crystal & case & method & remark & result \\
\hline
gas-phase reaction GeF3Cl → GeF3 + Cl & - & CCSD(T)//PBE0-D3(BJ) & - & DH_298 (bond dissociation enthalpy) 395.8 kJ mol⁻¹ \\
wurtzite-type BeO with zinc substituted on 4.17% of the cation sites & σ = 0, single SQS configuration, Be$_{46}$Zn$_{2}$O$_{48}$ & DFT (LDA) & not checked against measurements & unit-cell parameter a 2.688 Å; cell length c 4.367 Å \\